First-principles data

Crystal, Symmetry, Case, Functional, Remark, Result
rutile germanium oxide, P42/mnm, "N_{O} defect, net magnetization 0 μB (q = +3), 1 μB (q = +2)", r²SCAN, it has rearranged away from the named sites; one charge is never the lowest (negative U); the same atoms are lower as another defect; one vibration describes it poorly; one charge would lose its carrier to a band; from an extrapolated curve; such values missed their lab check, "Huang Rhys factor (charge +3, from the geometry of charge +2) 27; Huang Rhys factor (charge +2, from the geometry of charge +3) 110"
α-cristobalite SiO2(101) with 4.9 single silanols per nm², -, "reaction O-TaCl2(OH)2* + H2O → O-TaCl(OH)3* + HCl (co-reactant's ligand exchange; following O-H* + TaCl5 → O-TaCl4* + HCl and then O-TaCl4* + H2O → O-TaCl3(OH)* + HCl and then O-TaCl3(OH)* + H2O → O-TaCl2(OH)2* + HCl; the grafted Ta is bonded to one O and one OH of the surface), 1.63 nm² cell", HSE06-D3(BJ)//r2SCAN+rVV10 with a ωB97M-V cluster correction, not checked against measurements, "adsorption energy before reaction (negative if bound) -0.81 eV; reaction energy (from the separated reactants to the separated products) 0.57 eV; reaction energy (from the separated reactants to the adsorbed products, before desorption) 0.08 eV; desorption energy of the gaseous product 0.49 eV"
missing O atom near the interface of a HfO2 film on GaN(0001), -, "depth 3.3 Å in a-HfO2 from interface 1 with the Ga face (0001) of GaN, site with 4 Hf neighbours", HSE, one site in one model; a metastable level; not converged with the cell's size; this method missed its lab check, transition level above valence band of GaN (+1/0) 2.89 eV; transition level below conduction band of GaN (+1/0) 0.32 eV; transition level above valence band of amorphous HfO2 (+1/0) 3.78 eV; transition level below conduction band of amorphous HfO2 (+1/0) 1.78 eV
6-atom Pd nanocluster on a single-layer 1T-PtSe2 nanosheet, -, "most stable configuration found, no reaction with the surface", rev-vdW-DF2, the same calculation in r2SCAN+rVV10 missed its lab check; rests on an intact structure that is metastable against reacting with the surface, binding energy per atom against isolated adatoms (positive if bound) 0.35 eV; energy to detach one atom as an isolated adatom 0.56 eV; energy per atom relative to the bulk metal 1.22 eV; binding energy per atom against free atoms (positive if bound) 2.81 eV; energy to split into adsorbed clusters of 4 and 2 atoms 0.82 eV; energy to split into adsorbed clusters of 3 and 3 atoms 0.81 eV